Simulation summary

With r2SCAN+rVV10, we obtain for HfS2 (space group R-3m, No. 166) an electron effective mass m* of 0.47 m_e. With PBEsol, we obtain for Li2HfCl6 (space group R-3, No. 148) (remark: doubtful) an electron effective mass m* of 2.68 m_e.